First-principles data

| formula | case | theory | remark | ¹⁷O NMR quadrupolar coupling parameter C_Q [MHz] |
|---|---|---|---|---|
| amorphous In-Zn oxide (In:Zn = 1:1) | O atom (bonded to 3 In and 1 Zn; 3.01 Å from the defect) at an O vacancy holding two H (charge +2; as one H on metal and a hydroxyl; the missing O was bonded to 3 In; nearest metals In at 1.9 Å, In at 2.3 Å, In at 2.7 Å, Zn at 3.3 Å and Zn at 3.4 Å) | HSE06 on r2SCAN geometries | such values missed their lab check; a learned potential made the glass; includes a lasting rearrangement of the glass | -3.04 |